{"formula": "HfNb2WN2", "sg": "P4mm, tetragonal", "case": "neutral W on the Hf site, supercell size: 24 atoms", "xc": "mBEEF", "density of states within about 0.4 eV of the Fermi energy [states/eV per atom]": 0.548}
{"formula": "Nb3Cr", "sg": "C2/m, monoclinic", "xc": "PBEsol", "density of states within about 0.4 eV of the Fermi energy [states/eV per atom]": 1.116, "modulus of rigidity (Hill average) [GPa]": 31.47, "modulus of elasticity (Hill average) [GPa]": 89.60, "Poisson's ratio (Hill)": 0.424, "isotropic aggregate VP [km s⁻¹]": 5.261, "aggregate shear-wave velocity VS [km s⁻¹]": 1.913}